Simulation summary

## As$_{2}$Ni$_{4}$PSb [Pmm2], 1/1 superlattice
GGA-PBEsol results
mean distance from Sb to its 6 nearest neighbours: 2.536 Å